PBEsol on HSE06 geometries gives chromium incorporated on the aluminum sublattice in sapphire (aluminum(III) oxide) (charge +2, spin 1/2, about C1 symmetry, nucleus: O with 1 Cr at 1.82 Å and 3 Al at 1.92 to 2.07 Å, 1.82 Å from the atom with the most spin) (remark: the sign means little, as η is near 1) a CQ(¹⁷O) of 3.39 MHz.
r2SCAN on HSE06 geometries gives Mg on Hf's site next to a vacancy of O in HfZrO4 (space group Pc) (polar orthorhombic phase, Hf and Zr in alternate (001) planes, charge -1, spin 1/2, on the O site with 2 Hf and 1 Zr at a mean 2.11 Å, about C1 symmetry, nucleus: O with 1 Hf at 2.07 Å and 2 Zr at 2.07 to 2.17 Å, 4.21 Å from the atom with the most spin) a CQ(¹⁷O) of -1.31 MHz and a N↑ − N↓ in the atom's Voronoi cell of 0.028 electrons.